DFT results

When N on the S site (N_S) (site 8 of 9) in a sheet of W₂Mo₃S₉Se (5.56% N doping) is calculated with r2SCAN+D3(BJ)-ATM (remark: doubtful), the WF is 5.57 eV.
When ScAsSe (space group Pnma) is calculated with HSE06, the ΔHf is -1.38 eV per atom.
When Sb on the Ge site (Sb_Ge) in Ag₂GeSSe₂ (space group Cmc2₁) (1 out of 6) is calculated with PBEsol, the density of states within about 0.4 eV of the Fermi energy is 0.320 states/eV per atom.
We ran HSE06 on Ca₄Ag₂AuBi (space group R3̄m) and found that its volume per atom is 26.8 Å^3/atom.
We ran LDA on Zr on the Ti site (Zr_Ti) in L21 TiCo₂Al (1 out of 8) (remark: doubtful: it includes the strain energy of another functional's geometry) and found that its substitution energy is 0.60 eV.
When F on the O site (F_O) (site 1 of 2) in RbCO₂ (space group Pbam) (1 out of 16) is calculated with HSE06, the a is 6.337 angstrom, the cell parameter along the b axis is 11.35 angstrom, the cell parameter along the c axis is 3.674 angstrom, the average distance from the dopant atom to the nearest neighboring atom is 1.435 angstrom and the relative variation of the volume per atom is -0.103 %.
We ran HSE12s on Fe on the Co site (Fe_Co) (10-fold site) in Co₂Ni₂GeSi₃ (space group Pm) (1 out of 8) and found that its density of states within about 0.4 eV of the Fermi energy is 0.166 states/eV per atom, its spin polarization P close to the Fermi level is 35.41 %, its net μ_spin per cell is 8.948 μ_B and its highest spin magnetic moment among all atomic sites is 2.604 μ_B.
When the (001) surface plane of GaAlCl₄ (gallium(I) tetrachloroaluminate) (space group P2₁/c) (slab thickness = 4.7 Å) is calculated with vdW-DF3-opt2 (remark: doubtful: it includes the strain energy of another functional's geometry), the surface energy γ is 0.14 J m⁻².
When the (11-20) surface of LuBiO2 (space group R-3m) (3.4 Å film) is calculated with PBEsol, the surface energy γ is 0.92 J m⁻².
We ran HSE06 on BaSrPdGa(112̄0) surface (space group R3m) (slab thickness = 4.4 Å) and found that its calculated bandgap is 0.00 eV.
We ran PET-OMAD-S (machine-learned potential) on a neutral vacancy on the S sublattice (V_S) (next to 4 Mo) in Chevrel-phase YMo₆S₈ (relative to the pure elements, supercell of 30 atoms) and found that its defect formation energy is 3.54 eV.
We ran PBEsol on the (001) surface of MgRh4Se8 (space group F-43m) (5.2 Å film) and found that its WF is 4.91 eV.
When BiAlTe₃ (space group P2₁/m) is calculated with HSE06, the volume per atom is 38.1 Å^3/atom.
We ran PET-OMat-S (machine-learned potential) on BGe5N8 (space group Cc) (middle pair) (remark: doubtful: the cell, or its vacuum, may be too small for this result) and found that its binding energy Eb of the defect pair (negative for attraction) is 0.045 eV.
When the (110) surface of SrMg3La2 (space group P4/mmm) (5.6 Å film) is calculated with r2SCAN, the surface energy γ is 0.70 J m⁻².
When LaCoGe₂(001) surface (space group Cmcm) (slab thickness = 6.3 Å) is calculated with HISS (remark: doubtful: it includes the strain energy of another functional's geometry), the surface energy γ is 1.33 J m⁻².
We ran r2SCAN-L on a sheet of SnH2F2 (space group P21) (2 layers) and found that its EA is 1.85 eV.
We ran r2SCAN on Rh₂Ge(100) surface (space group Pnma) (slab thickness = 5.4 Å) and found that its density of states within about 0.2 eV of the Fermi energy is 0.794 states/eV per atom.
We ran PBEsol on Mg₅MnPt₆ (space group Immm) and found that its density of states within about 0.4 eV of the Fermi energy is 0.267 states/eV per atom, its spin polarization P close to the Fermi level is -2.50 % and its highest spin magnetic moment among all atomic sites is 3.838 μ_B.
When neutral antisite Al on the P sublattice (Al_P) (site 3 of 7) in In₅GaAlP₇ (space group R3m) (42-atom host supercell) is calculated with AK13 (remark: doubtful), the net μ_spin per cell is 2 μ_B.
We ran r2SCAN+D3(BJ)-ATM on KNaTl2O2 (space group Cm) and found that its volume per atom is 21.4 Å^3/atom.
We ran LDA on a neutral native Rb interstitial (Rbᵢ) in RbMg₄Sb₃ (space group R3̄m) (relative to the pure elements, supercell of 32 atoms) (remark: doubtful: it includes the strain energy of another functional's geometry) and found that its defect formation energy is 0.89 eV.
When half-Heusler ZrPdGe is calculated with LDA, the Δn (ne − no) is 0.000.
We ran PBEsol on a neutral vacancy on the Bi sublattice (V_Bi) in Cd₂AlBiO₆ (space group R3) (40-atom host supercell) and found that its net μ_spin per cell is 5 μ_B and its highest spin magnetic moment among all atomic sites is 0.568 μ_B.
When alpha-rubidium telluride (space group Pnma) is calculated with r2SCAN+SOC (remark: doubtful: it includes the strain energy of another functional's geometry), the ΔHf is -1.20 eV per atom.
We ran r2SCAN on SrCaCu₂P₂ (space group P3̄m1) (remark: doubtful: the average over energy may be far from the value at the Fermi level itself, and can even change the other way) and found that its density of states within about 0.4 eV of the Fermi energy is 0.141 states/eV per atom.
When V₄ZnGeC₂(112̄0) surface (space group P6̄m2) (slab thickness = 5.9 Å) is calculated with r2SCAN+rVV10, the WF is 4.02 eV.
We ran r2SCAN on CsCl-type YbIr(110) surface (slab thickness = 13.9 Å) and found that its mean nearest-neighbour distance is 2.860 angstrom, its extent of the slab's atomic coordinates along the surface normal is 12.10 angstrom and its minimum nearest-neighbour distance is 2.767 angstrom.
We ran PBEsol on Rb2NaRuF6 (space group Fm-3m) and found that its volume per atom is 15.3 Å^3/atom.
We ran GAM on TiTaNbMn₃ (space group I4/mmm) and found that its net spin moment is 0.12 Bohr magnetons per atom.
When InAl₂N₃ (space group Imm2) is calculated with HSE06, the calculated widest gap in the density of states around EF is 2.918 eV and the calculated highest occupied to lowest unoccupied eigenvalue gap is 2.918 eV.
When Hf₈Sn(101) surface (space group I4/mmm) (slab thickness = 7.8 Å) is calculated with PBEsol, the density of states within about 0.2 eV of the Fermi energy is 1.254 states/eV per atom.